Compound; Symmetry; System; Functional; ²⁷Al quadrupolar coupling constant [MHz]; Integrated spin magnetization in the atom's Voronoi volume [electrons]
wurtzite AlN; P63mc; Li on Al's site next to O on N's site, charge 0, spin 1/2, about Cs symmetry, nucleus: Al with 4 N at 1.87 to 1.89 Å, 1.89 Å from the atom with the most spin; DD-PBE0 on HSE06 geometries; 3.77; 0.001
α-Al2O3; R-3c; C on O's site next to F on O's site, charge 0, spin 1/2, about C1 symmetry, nucleus: Al with 5 O at 1.88 to 2.06 Å and 1 C at 1.90 Å, 1.9 Å from the atom with the most spin; r2SCAN on HSE06 geometries; -14.0; 0.019